compound, symmetry, system, functional, remark, result
Si, -, "Sb_Si–Zn_Si, net magnetization 1 μB (q = 0), 0 μB (q = -1)", HSE06 + one-dimensional multiphonon theory, "the carrier changes its orbital on the way; from an extrapolated curve; other routes probably dominate; such values missed their lab check badly, and real capture can be far faster", "direct non-radiative multiphonon capture cross-section for electrons at 300 K, defect initially in charge state 0 1e-23 cm²; direct non-radiative multiphonon capture cross-section for electrons at 450 K, defect initially in charge state 0 7.2e-22 cm²; direct multiphonon rate coefficient for electron capture at T = 300 K into the defect with initial charge q = 0 2.1e-16 cm³/s; E_σ for electron capture near 300 K, initial charge state q = 0 0.28 eV"
β-Si3N4, -, "Hf_Si–Mg_Si, net magnetization 0 μB (q = 0), 1 μB (q = -1)", DD-r2SCAN + one-dimensional multiphonon theory with HSE06 coupling, "one vibration describes it poorly; other routes probably dominate; such values missed their lab check badly, and real capture can be far faster", "direct multiphonon-emission cross section for valence-band hole capture at 300 K, q = -1 1.1e-15 cm²"
rutile TiO2, -, "point defect Au_Ti, net magnetization 0 μB (q = +1), 1 μB (q = 0)", HISS + one-dimensional multiphonon theory with HSE06 coupling, "one charge is never the lowest (negative U); depends on the cell's size; the host also self-traps holes; a lower state was found; other routes probably dominate; depends on where the coupling is taken; such values missed their lab check badly, and real capture can be far faster", "direct multiphonon-emission cross section for valence-band hole capture at 300 K, q = 0 9.9e-24 cm²"
Si2N2O, Cmc21, "point defect O_N, net magnetization 0 μB (q = +1), 1 μB (q = 0)", HISS + one-dimensional multiphonon theory with HSE06 coupling, "one charge is never the lowest (negative U); one vibration describes it poorly; from an extrapolated curve; other routes probably dominate; such values missed their lab check badly, and real capture can be far faster", "direct non-radiative multiphonon capture cross-section for electrons at 300 K, defect initially in charge state +1 2.4e-16 cm²"